First-principles data

Q: What does G0W0@ωB97X-D3(BJ)//ωB97X-D3(BJ) give for gaseous AlCl2(NEt2) (name: dichloro(diethylamido)aluminium) (remark: not checked against measurements)?
A: The IE of occupied level 2, numbered from the top with degenerate levels merged is 11.8 eV, the IE of occupied level 3, numbered from the top with degenerate levels merged is 11.8 eV, the IE of occupied level 4, numbered from the top with degenerate levels merged is 12.1 eV, the IE of occupied level 5, numbered from the top with degenerate levels merged is 12.4 eV, the IE of occupied level 6, numbered from the top with degenerate levels merged is 12.6 eV and the IE of occupied level 7, numbered from the top with degenerate levels merged is 13.1 eV.

Q: What does HSE06 give for the Ti_Si–N_i complex in 4H-silicon carbide [P6_3mc] (4H polytype, charge +2, spin 1/2, on the quasi-cubic site of Si, about Cs symmetry, nucleus: Ti with 5 C at 1.96 to 2.79 Å, 1 N at 2.15 Å and 2 Si at 2.64 Å, part of the defect, 2.15 Å from the atom with the most spin) (remark: transition-metal guests' couplings missed their lab check)?
A: The isotropic HFCC of titanium-47 is 1.55 MHz and the ⁴⁷Ti anisotropic hyperfine coupling b (A∥ = a + 2b) is 0.48 MHz.

Task: estimate the rev-vdW-DF2 result for an ordered monolayer of the phosphonic acid C10H6F17O3P (R-PO(OH)2 → RPO3H* + ½ H2, R = 1H,1H,2H,2H-perfluorodecyl) on (111) face of bare rhodium (2.3 molecules/nm², 1 per cell).
Answer: count of tail torsion angles in the gauche state 0 per cell, mean number of adsorbate–substrate bonds 2 per molecule and bond length ⟨r(O_mol–Rh_surf)⟩ 2.10 Å

Q: What does HSE06 give for the Mg_Hf–W_Hf complex in monoclinic hafnium oxide [P2_1/c] (charge -1, spin 1/2, about C1 symmetry, nucleus: O with 3 Hf at 2.15 to 2.26 Å and 1 W at 2.17 Å, 2.17 Å from the atom with the most spin)?
A: The smallest-magnitude principal value of the ¹⁷O hyperfine tensor is 1.54 MHz, the ¹⁷O HFC principal value Aii (second largest in magnitude) is 3.15 MHz, the ¹⁷O principal hyperfine coupling constant (largest in magnitude) is -11.2 MHz and the core spin-polarisation contribution to A_iso(¹⁷O) is 2.09 MHz.

Q: What does B3LYP-D4/C-PCM with no outer waters give for Ti(HPO4)2(OH)2(H2O)²⁻ (aq) (distorted octahedral, singlet, ligand bound by 3 phosphoryl O, protonated at phosphoryl O ×2; ligand, in any protonation state: phosphate)?
A: The max. harmonic vib. freq. is 3812 1/cm.

Task: estimate the B2GP-PLYP-D3(BJ)//ωB97X-D3(BJ) result for the gas-phase dissociative ionization e⁻ + Sn(NMe2) → Sn + NMe2⁺ (rearranged) + 2 e⁻ (remark: not checked against measurements; an atom's spin-orbit lowering may be too small).
Answer: thermodynamic threshold energy at 0 K 8.34 eV

Q: What does LAK on r2SCAN geometries give for an O atom (bonded to 4 Zn; 3.35 Å from the defect) at interstitial H (charge +1; as a hydroxyl; nearest metals Zn at 2.4 Å, Zn at 2.4 Å, Zn at 2.5 Å, Zn at 2.7 Å and In at 2.7 Å) in amorphous indium gallium zinc oxide with an atomic ratio of In:Ga:Zn = 1:1:4 (remark: such values missed their lab check; a learned potential made the glass)?
A: The nuclear quadrupole coupling constant C_Q of ¹⁷O is 1.29 MHz.

Task: estimate the transition-state theory on rev-vdW-DF2 on r2SCAN+rVV10 geometries result for one F atom on free-standing graphene with a four-atom hole (one C and its three neighbours) whose 6 rim atoms each carry one H (remark: not checked against measurements; only between two bound sites, not for getting free; leaving the opening costs more; rough, by a factor of ten or more; no tunnelling).
Answer: log10 of the rate constant in s⁻¹ for crossing the barrier through the sheet from the landing site at 25 °C 1.9 and log10 of the rate constant in s⁻¹ for crossing the barrier through the sheet from the landing site at 400 °C 8.2

Q: What does r2SCAN+rVV10 give for the band of the bend of NH bonded to two Si (the higher in wavenumber of 2 such; 2 modes per cell) at the reacting site after the step N-H* + N-Hf(NH2)3* → (N)2Hf(NH2)2* + NH3 (earlier: HfCl4 binds at N-H and loses Cl as HCl, then NH3 replaces the grafted group's Cl with NH2, releasing HCl (three times)) on β-Si3N4(0001) surface terminated with 6.0 NH2 and 6.0 NH per nm² (slab model with a cell area of 1.5 nm²) (remark: such values missed their lab check in r2SCAN+rVV10; the product may have lower forms)?
A: The harmonic wave number of the lowest-energy mode in the band is 1177 1/cm, the highest harmonic frequency in the band is 1196 1/cm, the band position in the harmonic approximation with the electric vector perpendicular to the surface is 1194 1/cm and the harmonic vibrational frequency (E ∥ surface) is 1180 1/cm.

Q: What does G0W0@ωB97X-D3(BJ)//ωB97X-D3(BJ) give for gaseous B(NMe3) (name: (trimethylamine)boron) (remark: not checked against measurements)?
A: The IE of occupied level 13, numbered from the top with degenerate levels merged is 30.3 eV.

Q: What does HSE06 on r2SCAN geometries give for a Zn atom (bonded to 4 O; 2.76 Å from the defect) at an O vacancy with one H 3.5 Å away (charge -1; as H on metal; the missing O was bonded to 1 In and 3 Zn; the metals nearest to the vacant site are In at 1.6 Å, Zn at 1.9 Å, Zn at 2.6 Å, Zn at 2.6 Å and Zn at 3.0 Å) in amorphous indium-zinc oxide (1:5 In:Zn) (remark: such values missed their lab check; a learned potential made the glass; metals trap two of the electrons, and in HSE06 such forms are almost never as stable as charge +1; includes a lasting rearrangement of the glass)?
A: The ⁶⁷Zn C_Q is 33.7 MHz.

Q: What does r²SCAN give for migration of the iodine interstitial in OsAl [Pm-3m] (I on an Al site with the Al atom pushed out at rest, highest saddle for 3D diffusion, I coordinated by 3 Os and 6 Al, host Os displaced from lattice sites) (remark: rough, from a coarse k-mesh)?
A: The relaxation volume is 36.7 Å³.

Task: estimate the rev-vdW-DF2 result for the band of the antisymmetric C-H stretch of CH2 bonded to C and Ir (one mode per cell) at the reacting site before the step Et* + H* → C2H6 (earlier: C2H6 dissociates at a bond to H) on clean (111) surface of iridium (slab model with a cell area of 1.0 nm²) (remark: not checked against measurements).
Answer: integrated IR absorption intensity per cell, polarised along the surface normal 0.1 km/mol

Task: estimate the r²SCAN result for a periodically ordered alloy containing 1 Ga_W per 16 W lattice sites in W (tungsten) [Im-3m] (neutral W15Ga supercell, space group Pm-3m, uniaxial tension along [100], transverse stresses relaxed).
Answer: transverse strain along [010] at 1% tensile strain -0.3 %, transverse strain along [010] at 2.5% tensile strain -0.7 %, transverse strain along [010] at 5% tensile strain -1.4 %, transverse strain along [010] at 7.5% tensile strain -2.2 %, transverse strain along [010] at 10% tensile strain -3.0 % and transverse strain along [010] at 12.5% tensile strain -3.9 %

Q: What does r2SCAN+rVV10//rev-vdW-DF2 give for the reaction CH3C(CH)CH2* → CH3C(CH)CH* + H* on Al/Cu-terminated θ-CuAl2(101) (remark: the same calculation in rev-vdW-DF2 missed its lab check; the surface itself rearranges)?
A: The barrier height from the adsorbed reactant to the transition state is 1.32 eV.

Task: estimate the BEEF-vdW on rev-vdW-DF2 geometries result for an ordered monolayer of the phosphonic acid C6H2F5O3P (R-PO(OH)2 → RPO3H* + ½ H2, R = pentafluorophenyl) on (110) face of bare molybdenum (remark: not checked against measurements; a small difference, which magnifies errors).
Answer: incremental reaction energy per added molecule (2.86 → 3.58 nm⁻², negative if exothermic) -3.2 eV and incremental reaction energy per added molecule (3.58 → 4.09 nm⁻², negative if exothermic) -3.3 eV